## FeGaMn [I4mm]
DFT-r2SCAN results
magnetic moment per atom: 1.99 μ_B/atom

## orthorhombic tridymite (O$_2$Si) [C222$_1$]
SCAN+rVV10 results
calculated electronic band gap: 6.23 eV
experiment: O2Si (amorphous): band gap = 8.9 eV (approximate)

## CaGa$_2$Pd$_2$Sr [P$\bar{3}$m1]
MACE-MPA-0 (machine-learned potential) results
remark: without LO-TO splitting
highest Γ-point phonon frequency: 173 cm-1

## B5N2As3 [Imm2]
DFT-PBEsol results
enthalpy of formation: -0.06 eV/atom